First-principles data

SG4 run on ZrPdSi (P-62m) finished: density of states N(E) averaged over approximately E_F ± 0.2 eV = 0.434 states/eV per atom